Calculations on the (1 0 0) surface plane of Ni2AuIn2 intermetallic [P4/mbm] (6.9 Å film) with hybrid DFT (HSE06) yield a calculated energy gap of 0.00 eV.